Calculated properties

An ordered monolayer of the carboxylic acid C13H23F3O2 (R-COOH → RCOO* + ½ H2, R = 12,12,12-trifluorododecyl) on bare TiN(100) (4.48 molecules per nm², 2 per cell) was studied in BEEF-vdW on rev-vdW-DF2 geometries (remark: not checked against measurements), where its per-molecule reaction energy ΔEr (from the uncoated surface and gaseous reactant, ΔEr < 0 favorable) equals -2.88 eV and its work function Φ of the uncoated substrate equals 3.14 eV.
Pt on B's site in zinc-blende BP [F-43m] (in the growth that favours it most, with chemical potentials relative to the elements of -0.97 eV for Pt and -0.26 eV for B) was studied in r2SCAN with HSE06 band edges (remark: not checked against measurements), where its E_f(q = +2, EF = E_VBM) equals 3.23 eV, its E_f(q = +1, EF = E_VBM) equals 3.39 eV, its E_f(q = 0, EF = E_VBM) equals 4.27 eV, its E_f(q = -1, EF = E_VBM) equals 5.96 eV, its E_f(q = -2, EF = E_VBM) equals 8.67 eV and its energy of defect formation with the Fermi level at the gap centre equals 4.27 eV.
A Re-on-Al substitution in α-aluminum(III) oxide (charge +2, spin 1, about C1 symmetry) was studied in DD-PBE0 on HSE06 geometries, where its summed spin population Σρ(Al) equals 0.04 electrons, its summed spin population Σρ(O) equals 0.47 electrons and its summed spin population Σρ(Re) equals 1.48 electrons.
Within HSE06 ΔSCF on r2SCAN geometries, a Zn atom (with a share of the trapped electrons; neighbours O at 1.99, 2.04 and 2.09 Å; nearest metal Ga at 2.36 Å; 4.92 Å from the defect) at interstitial H (charge -1; as a hydroxyl; nearest metals Zn at 2.4 Å, Ga at 2.4 Å, Ga at 2.6 Å, Ga at 2.8 Å and Zn at 3.1 Å) in amorphous indium gallium zinc oxide with an atomic ratio of In:Ga:Zn = 1:3:6 (remark: not checked against measurements; a learned potential made the glass; metals trap two of the electrons, and in HSE06 such forms are almost never as stable as charge +1; without the cell's charged background, about 0.2 eV higher per unit of positive charge) is found to have an EB(Zn 2p) − ⟨EB(Zn 2p, defect-free film)⟩ of -0.12 eV.